Compound & Symmetry & Case & Theory & Result \\
\hline
Mg$_3$Sc$_2$Ru & P4/mmm, #123 & Cd$_{Mg}$ center (next to 12 Mg), 1 in 27 & SOGGA & average DOS within approximately ±0.4 eV of the Fermi level 0.461 states/eV per atom \\
KCuFCl$_2$ & I4/mcm, #140 & Br$_{Cl}$ center, 1 in 12 & r2SCAN & average DOS within approximately ±0.4 eV of the Fermi level 0.240 states/eV per atom \\
Ti$_2$IrAl$_3$ & P6$_3$/mmc, #194 & Ag$_{Ir}$ center, 1 in 6 & HISS & average DOS within approximately ±0.4 eV of the Fermi level 0.284 states/eV per atom; spin polarisation near the Fermi level 22.03 %; maximum spin magnetic moment on a single atom 1.247 Bohr magnetons \\
IrSn$_2$ & Fm$\bar{3}$m, #225 & Pd$_{Ir}$ center, 1 in 8 & r2SCAN & average DOS within approximately ±0.4 eV of the Fermi level 0.380 states/eV per atom \\
Co$_2$Ti$_3$Ge$_4$ & C2/m, #12 & - & r2SCAN+rVV10 & average DOS within approximately ±0.4 eV of the Fermi level 0.652 states/eV per atom \\
Ti$_3$B$_4$ & Immm, #71 & Br$_{B}$ center (3-fold site), 5% Br & PBEsol & average DOS within approximately ±0.4 eV of the Fermi level 0.324 states/eV per atom \\
Ru5CoAl6 & Cmmm & - & PBEsol & average DOS within approximately ±0.4 eV of the Fermi level 0.740 states/eV per atom \\
HfTa$_5$C$_6$ & C2/m, #12 & neutral Va$_{C}$ center (site 1 of 2), 36-atom cell & HSE06 & average DOS within approximately ±0.4 eV of the Fermi level 0.248 states/eV per atom \\
ZrTaAlC & P6$_3$mc, #186 & O$_{C}$ center, 5.56% O & HSE12s & average DOS within approximately ±0.4 eV of the Fermi level 0.274 states/eV per atom \\
Y5Bi4Se & I4/m & - & r2SCAN & average DOS within approximately ±0.4 eV of the Fermi level 0.251 states/eV per atom \\
ScPd5Te & P4/mmm & - & LDA & average DOS within approximately ±0.4 eV of the Fermi level 0.388 states/eV per atom \\
Zr$_2$Si & I4/mcm, #140 & - & TM & average DOS within approximately ±0.4 eV of the Fermi level 0.596 states/eV per atom \\